DFT results

HSE06 hybrid DFT gives Al$_{2}$Co$_{2}$Ti (space group #139) an electronic DOS in a window of about ±0.4 eV centered on the Fermi energy of 0.425 states/eV per atom, a spin polarisation of the electronic states near the Fermi level of -4.17 % and a largest on-site spin moment of 1.846 μB.

r2SCAN meta-GGA gives InZnZr$_{2}$ (space group #123) an electronic DOS in a window of about ±0.4 eV centered on the Fermi energy of 0.786 states/eV per atom.

AM05 predicts that VBi$_{2}$O$_{5}$ (space group #36) has an electronic DOS in a window of about ±0.4 eV centered on the Fermi energy of 0.289 states/eV per atom, a spin polarisation of the electronic states near the Fermi level of 50.87 % and a largest on-site spin moment of 0.820 μB.

DFT-LDA predicts that PtNiCr$_{2}$N (space group #123) has an electronic DOS in a window of about ±0.4 eV centered on the Fermi energy of 1.190 states/eV per atom, a spin polarisation of the electronic states near the Fermi level of 30.24 % and a largest on-site spin moment of 1.768 μB.